First-principles data

the Li-Rh-Ga compound Li₂RhGa (F4̄3m, #216) (single-crystalline, specularity parameter p = 0, average over crystal orientations) was studied in r2SCAN + a Boltzmann size-effect model (remark: not checked against measurements; its bulk resistivity comes from a calculation that missed its lab check), where its film resistivity ρ at t = 5 nm, T = 295 K equals 16.9 uOhm cm, its film resistivity ρ at t = 10 nm, T = 295 K equals 12.6 uOhm cm, its film resistivity ρ at t = 20 nm, T = 295 K equals 10.3 uOhm cm and its film resistivity ρ at t = 50 nm, T = 295 K equals 8.94 uOhm cm.
Within r2SCAN+rVV10, an N atom (bonded to 2 C and Zr, and to Si of the surface) of intact adsorbed Zr(NMe2)4 on non-crystalline Si₃N₄ functionalized with NH₂ at 4.3 groups/nm² and NH at 4.3 groups/nm² (adsorption density 0.86 nm⁻²) (remark: one small patch, and a learned potential made the glass; the surface is metastable, as it has a lower form; partly dissociated, with a bond stretched by over 18%; a bond of the surface opens) is found to have a minimum N–C bond length of 1.47 Å, a maximum bond distance r_max(N–C) of 1.48 Å, a d_N-Zr of 2.45 Å, an adsorbate–substrate bond distance d(N–Si) of 1.82 Å and a z − z(top heavy atom of the adsorbate-free surface) of 0.4 Å.
Within detailed balance with unit sticking on r2SCAN+rVV10//rev-vdW-DF2, AlH₂Br* on γ-TiAl(110) with Al termination (remark: the same calculation in rev-vdW-DF2 missed its lab check on binding energies; a bond is so stretched that an adsorbate may be little more than its pieces; the slab's lower magnetic state isn't used) is found to have a log10(k_des/s⁻¹) at 200 °C of -7.7, a log10(k_des/s⁻¹) at 300 °C of -3.4 and a log10(k_des/s⁻¹) at 400 °C of -0.4.
Within RPBE-D3//r2SCAN+rVV10, AsH₃ adsorbed on a bare amorphous InGaZnO₄ slab (adsorbed without dissociation, 0.86/nm²) (remark: not checked against measurements; one small patch, and a learned potential made the glass) is found to have an adsorption energy E_ads (negative = exothermic) of -0.87 eV.